Computed values

At the DFT-PBE level, zinc blende ZnS (110) [F-43m] (3.8 Å thick) shows a calculated bandgap of 2.86 eV. When bulk ZnS (sphalerite, F-43m) is measured, the band gap is 3.6 eV (at Γ). At the HSE06@PBE level, beta-TaNO [P21/c] shows a calculated bandgap of 3.29 eV. Experiment gives it a band gap of 2.4 eV (powder, metal-loaded photocatalyst). At the HSE06@PBE level, SrCa2F6 (10-10) [P-3m1] (10.2 Å thick) shows a calculated bandgap of 7.83 eV. At the LAK level, In3GaN4 [C2/m] shows a calculated bandgap of 1.14 eV.